Simulation summary

Calculations on an O atom (neighbours Ga at 1.84 Å (which has 3 O), Zn at 1.95 Å (5 O), Zn at 1.98 Å (5 O); 2.53 Å from the defect) at an O vacancy (charge 0; the missing O was bonded to 1 In, 1 Ga and 2 Zn; nearest metals Ga at 1.5 Å, Zn at 1.7 Å, In at 2.3 Å, Zn at 2.6 Å and Zn at 3.3 Å) in InGaZnO4 with an amorphous structure (1 eV broadening, energy scale calibrated to ZnO's measured peak) with LAK with a full core hole on r2SCAN geometries (remark: not checked against measurements; a learned potential made the glass) yield an oxygen K-edge photoabsorption cross section at peak 1 of 5 of 0.87 Mb, a σ_abs at O K-edge peak 2 of 5 of 0.87 Mb, an oxygen K-edge X-ray absorption cross section at peak 3 of 5 of 0.72 Mb, a photoabsorption cross-section σ at O K-edge peak 4 of 5 of 0.64 Mb and a photoabsorption cross-section σ at O K-edge peak 5 of 5 of 0.39 Mb.